Simulation summary

With MACE-MPA-0 (machine-learned potential), we obtain for PtCuGaCd (F-43m, No. 216) an energy of formation of -0.20 eV per atom.

With r²SCAN, we obtain for Nb4CrFe3 (P4/mmm, No. 123) a net moment of 0.51 μB per atom.

Calculations on Zr3ReAl3Si2 (P-62m, No. 189) (+3% uniaxial deformation along [0001]) with M06-SX yield a computed band gap of 0.00 eV.

Calculations on Ni2CuSn (P4/mmm) with HSE06 yield an elastic Debye temperature of 363.7 K.

With PBEsol, we obtain for SbGa3P4 (P3m1) a density of states within about 0.2 eV of the Fermi level of 0.323 states/eV per atom.

With LDA, we obtain for Ti5Ir (C2/m, No. 12) (remark: doubtful: it includes the strain energy of another functional's geometry) an energy of formation of -0.35 eV per atom.

With HSE06+D3(BJ), we obtain for C2HgN2Se2 (Cmce, No. 64) a computed band gap of 0.00 eV.

Calculations on TiSi2O6 (C2, No. 5) with SevenNet-l3i5 (machine-learned potential) yield a volume of 15.5 Å³ per atom.

With PBEsol+DMFT, we obtain for Fe3Ni2 (P4/mmm) a largest lasting moment of a d shell in the paramagnet of 2.220 μB and a largest instantaneous moment of a d shell of 2.582 μB.

With r2SCAN+D3(BJ), we obtain for Sc2S2Se (R-3m, No. 166) an elastic constant C13 of 13.40 GPa, an elastic constant C33 of 48.63 GPa, an elastic constant C44 of 9.89 GPa and a Poisson's ratio (Hill average) of 0.265.

With rSCAN, we obtain for KMgBiF6 (P312, No. 149) (under 3 GPa pressure) a volume of 15.6 Å³ per atom.

Calculations on Pd4AuCuSn2 (Pmmm) with r²SCAN yield a volume of 16.2 Å³ per atom.

With SevenNet-l3i5 (machine-learned potential), we obtain for Ta3Ni4 (I4/mmm, No. 139) (-1.6% (110) biaxial strain) an energy relative to the unstrained cell of 7.161 meV/atom and a mean in-plane stress, positive in tension of -5.313 GPa.

Calculations on Y2Ni4AlSi3 (P-4m2, No. 115) (-1.6% (001) biaxial strain) with BEEF-vdW yield a computed band gap of 0.00 eV.

With r2SCAN+rVV10, we obtain for MnGa2SbO8 (Cmmm, No. 65) (under 5 GPa pressure) a density of states within about 0.4 eV of the Fermi level of 0.244 states/eV per atom, a spin polarisation near the Fermi level of 74.52 % and a largest spin moment on one atom of 2.373 μB.

With HSE06, we obtain for MnPd5Co6 (Cmmm) (remark: doubtful: it includes the strain energy of another functional's geometry) an energy of formation of -0.22 eV per atom.

Calculations on TiNbPd8 (P4/m, No. 83) (under 6 GPa pressure) with HSE06 yield a volume of 14.6 Å³ per atom.

Calculations on BeCd3S4 (I-42m, No. 121) (+2% strain along the [110] axis, no transverse cell relaxation) with HSE06 yield a mean electron mass of 0.21 electron masses.

Calculations on Nb4WSe10 (R3m, No. 160) (+3% (0001) biaxial strain) with r2SCAN+rVV10 yield a volume of 22.8 Å³ per atom.

Calculations on Cu2Ga2Se2TeS (P1, No. 1) with PET-OMAD-S (machine-learned potential) (remark: without LO-TO splitting) yield a top optical phonon of 307 cm⁻¹.

With r²SCAN, we obtain for La2TaNbO8 (P-1, No. 2) a mean electron mass of 2.75 electron masses.

With r2SCAN+rVV10, we obtain for Si6C5Sn (P3m1, No. 156) (under 0.5 GPa pressure) a volume of 12.6 Å³ per atom.

Calculations on MoW3SSe7 (P3m1) with r2SCAN+D3(BJ) yield a density of 8.451 g/cm³, a mean distance to the nearest neighbour of 2.509 Å, a lattice constant a of 3.283 Å, a lattice constant c of 25.95 Å and a mean distance from the Mo site to its 6 nearest neighbours of 2.522 Å.

Calculations on Pd8SeS (P-4) with BEEF-vdW yield a density of states within about 0.2 eV of the Fermi level of 0.504 states/eV per atom.